Q: What does GGA-PBEsol give for the polar Pca2₁ phase of Hf0.5Zr0.5O2 with 6.25 cat.% Ti ((111) film with εxx = εyy = +1% in the film plane, one Hf15Zr15Ti2O64 SQS supercell, all polar units switched together via the tetragonal phase) (remark: not checked against measurements)?
A: The ferroelectric switching barrier is 53.9 meV per formula unit, the ΔE(reversed − initial), same dopant site occupancy is 3.2 meV per formula unit and the spontaneous polarization Ps (half the switched charge along c) is 51.0 μC cm⁻².

Q: What does r2SCAN+rVV10 give for polar orthorhombic (Pca21) HfO2 with Dy on 12.5% of the cation sites and compensating vacancies on 3.12% of the O sites (σ = 0, Hf28Dy4O62 SQS (one configuration), homogeneous P reversal through Pbcm, O anions traversing the metal planes) (remark: not checked against measurements)?
A: The ferroelectric switching barrier is 180.6 meV per formula unit, the ΔE(reversed − initial), same dopant site occupancy is 24.0 meV per formula unit and the spontaneous polarization Ps (half the switched charge along c) is 69.7 μC cm⁻².

Task: estimate the r²SCAN result for gallium-doped wurtzite Al0.67Sc0.33N (16.7% of cation sites) (+2% biaxially strained (0001) film, disorder represented by a single Al24Sc16Ga8N48 SQS, concerted polarization flip through the flat-layered hexagonal structure) (remark: not checked against measurements).
Answer: ferroelectric switching barrier 163.9 meV per formula unit and ΔE(reversed − initial), same dopant site occupancy 2.6 meV per formula unit

Task: estimate the LDA result for Ca/Ti co-substituted wurtzite AlN with cation-site fractions of 8.33% Ca and 8.33% Ti (zero external stress, single Al40Ca4Ti4N48 SQS cell, lowest-lying free (unconstrained) switching path found, 48-f.u. cell) (remark: not checked against measurements).
Answer: ferroelectric switching barrier 82.9 meV per formula unit

Task: estimate the GGA-PBEsol result for wz-AlN:In (16.7 at.% of cations) with In in unbroken [0001] columns (Al40In8N48 cell at zero stress, uniform ferroelectric switching through the h-BN-like structure) (remark: not checked against measurements).
Answer: ferroelectric switching barrier 294.6 meV per formula unit, ΔE(reversed − initial), same dopant site occupancy 0.0 meV per formula unit and spontaneous polarization Ps (half the switched charge along c) 128.9 μC cm⁻²

Q: What does HSE06 on r2SCAN+rVV10 geometries give for orthorhombic Pca21 HfO2 in which Al takes 12.5% of the metal sites by filling one adjacent metal plane after another normal to the a axis and 3.12% of the O atoms are removed to balance the charge (zero stress, Hf28Al4O62 supercell, homogeneous polarization switching via the tetragonal phase) (remark: not checked against measurements; the tetragonal structure is distorted)?
A: The ferroelectric switching barrier is 46.5 meV per formula unit.

Q: What does HSE06 on r2SCAN+rVV10 geometries give for wurtzite Al0.75Sc0.25N with Ga on 8.33% of the cation sites ((0001) film at +1% biaxial strain, one quasi-random Al32Sc12Ga4N48 cell, uniform polarization reversal through the layered hexagonal structure) (remark: not checked against measurements)?
A: The ferroelectric switching barrier is 241.1 meV per formula unit.

Q: What does GGA-PBEsol give for Pca2_1 HfO2:(La,Ti) with 12.5% La and 6.25% Ti on the cation sublattice and 3.12% charge-compensating V_O on the O sublattice (σ = 0, Hf26La4Ti2O62 SQS (one configuration), homogeneous P reversal through Pbcm, O anions traversing the metal planes) (remark: not checked against measurements; the polar phase is strongly distorted; includes an atom's hop to another site)?
A: The ferroelectric switching barrier is 214.9 meV per formula unit, the ΔE(reversed − initial), same dopant site occupancy is 83.1 meV per formula unit and the spontaneous polarization Ps (half the switched charge along c) is 80.7 μC cm⁻².

Q: What does GGA-PBEsol give for yttrium-doped wurtzite GaN (33.3% of cation sites) (-1% biaxially strained (0001) film, disorder represented by a single Ga32Y16N48 SQS, concerted polarization flip through the flat-layered hexagonal structure) (remark: not checked against measurements)?
A: The ferroelectric switching barrier is 346.4 meV per formula unit and the ΔE(reversed − initial), same dopant site occupancy is 0.8 meV per formula unit.

Task: estimate the r2SCAN+rVV10 result for Sc,Ta-codoped polar orthorhombic HfO2 (Pca2₁) with 6.25% Sc and 6.25% Ta on the cation sites (stress-free boundary conditions, one quasirandom Hf28Sc2Ta2O64 simulation cell, whole-cell polarization switching that swaps polar and spacer layers) (remark: not checked against measurements).
Answer: ferroelectric switching barrier 83.0 meV per formula unit, ΔE(reversed − initial), same dopant site occupancy 1.0 meV per formula unit and spontaneous polarization Ps (half the switched charge along c) 54.3 μC cm⁻²

Q: What does GGA-PBEsol give for lutetium-doped wurtzite AlN (16.7% of cation sites) ((0001) film under 0% biaxial strain, one quasirandom Al40Lu8N48 supercell, lowest of the unconstrained polarization-reversal paths found, 48 f.u. reversed) (remark: not checked against measurements)?
A: The ferroelectric switching barrier is 75.2 meV per formula unit.

Task: estimate the r2SCAN+rVV10 result for polar orthorhombic (Pca21) HfO2 ((001) film at -2% biaxial strain, uniform polarization reversal with the polar and spacer layers swapping roles) (remark: not checked against measurements).
Answer: ferroelectric switching barrier 90.6 meV per formula unit and spontaneous polarization Ps (half the switched charge along c) 60.4 μC cm⁻²